According to r2SCAN+rVV10, an I atom (no bond to the surface; accepting 3 H bonds from O) of reacted SiH2I2 (split into SiH2 (on O and Zr), I (on Zr) and I (with no bond to the surface)) on hydroxylated m-ZrO2(-111) at a bridging OH coverage of 4.5 nm⁻² (adsorption density 0.75 nm⁻²) (remark: other products may be lower) has a shortest hydrogen-bond length from H to its acceptor (accepted from O) of 2.36 Å and a height above the adsorbate-free surface's top heavy atom of 2.5 Å.